hydroxylated α-cristobalite SiO₂(101) (4.9 OH/nm², single silanols), etch step (*O)2SiF2 + FNO(g) → (*O)SiF3 + *ONO (FNO breaking the Si-O back bond; once the site has reacted with 1 HF), 1.63 nm² slab model by r²SCAN+rVV10 (remark: this method missed its lab check on barriers; a lower path may exist) → activation energy from the adsorbed state 0.60 eV, ΔE‡ measured from the separated reactants 0.07 eV, reverse barrier 0.33 eV